DFT results

Task: estimate the DFT-PBEsol result for the band of the antisymmetric Si-N stretch of NH bonded to two Si (mixed with the Si-O stretch of OH bonded to Si; bend of OH bonded to Si; 11 modes per cell) on β-Si₃N₄(0001) with 6.0 OH/nm² and 6.0 NH/nm² (1.5 nm² surface cell).
Answer: mean bond length ⟨r⟩ of the stretching bonds 1.730 Å